cubic perovskite AgF3Zn / HSE06+BSE / EB of the lowest-lying direct exciton 1.637 eV / RI at 589 nm (incl. excitons) 1.656
beryllia in I4/m, ε_biax = +3% in the (001) plane / HSE06+BSE / EB of the lowest-lying direct exciton 0.753 eV / E_opt (first bright exciton) 7.140 eV / RI at 589 nm (incl. excitons) 1.702; vs lab value: unstrained BeO (bromellite (wurtzite type), P63mc): refractive index = 1.719 (at 589 nm); unstrained BeO (wurtzite, P63mc): exciton binding energy = 175 meV
α-quartz silicon dioxide, under 8 GPa / HSE06+BSE / EB of the lowest-lying direct exciton 0.980 eV / RI at 589 nm (incl. excitons) 1.656; vs lab value: SiO2 (quartz, P3121) at ambient pressure: refractive index = 1.553 (at 589.3 nm, 293 K); SiO2 (α-quartz, P3121) at ambient pressure: exciton binding energy = 0.6 eV (single crystal, approximate, absorption edge minus first exciton peak)
3R-CuLaO2, +3% uniaxial deformation along [11-20], cell otherwise fixed / HSE06+BSE (remark: doubtful) / EB of the lowest-lying direct exciton 0.711 eV / E_opt (first bright exciton) 3.378 eV / RI at 589 nm (incl. excitons) 2.283
AgCa2O4Sc in P4/mmm / HSE06+BSE / EB of the lowest-lying direct exciton 0.765 eV
CsLiGeF6 in P312 / HSE06+BSE / EB of the lowest-lying direct exciton 2.983 eV / E_opt (first bright exciton) 6.475 eV / RI at 589 nm (incl. excitons) 1.482
CdLiVO4 in Cmcm, at 5 GPa / HSE06+BSE / EB of the lowest-lying direct exciton 1.033 eV / E_opt (first bright exciton) 3.764 eV / RI at 589 nm (incl. excitons) 2.108
delafossite copper(I) aluminate in R-3m, ε_biax = -3% in the (11-20) plane / HSE06+BSE / EB of the lowest-lying direct exciton 0.502 eV / E_opt (first bright exciton) 3.410 eV / RI at 589 nm (incl. excitons) 2.537
KO2Cl in C2/c / HSE06+BSE / EB of the lowest-lying direct exciton 3.715 eV / E_opt (first bright exciton) 3.400 eV
CsCuNa2S2 in I4/mmm / G0W0+BSE / EB of the lowest-lying direct exciton 0.695 eV / RI at 589 nm (incl. excitons) 2.068
rubidium hexafluorohafnate in P-3m1 / HSE06+BSE / EB of the lowest-lying direct exciton 3.104 eV / E_opt (first bright exciton) 6.850 eV / RI at 589 nm (incl. excitons) 1.554
Hf2Na2O5 in C2/m / HSE06+BSE / EB of the lowest-lying direct exciton 0.700 eV / E_opt (first bright exciton) 4.341 eV / RI at 589 nm (incl. excitons) 1.833